{"compound": "Ir6Zn3Al2Ga", "space_group": "Cmmm", "method": "optB88-vdW", "remark": "doubtful: it includes the strain energy of another functional's geometry", "enthalpy of mixing ΔH_mix from the P4/mmm end members Ir2ZnAl and Ir2ZnGa [meV per atom]": 1.893}
{"compound": "intermetallic Ir6Zn3AlGa2", "space_group": "Cmmm", "method": "optB88-vdW", "remark": "doubtful: it includes the strain energy of another functional's geometry", "enthalpy of mixing ΔH_mix from the P4/mmm end members Ir2ZnAl and Ir2ZnGa [meV per atom]": 1.949}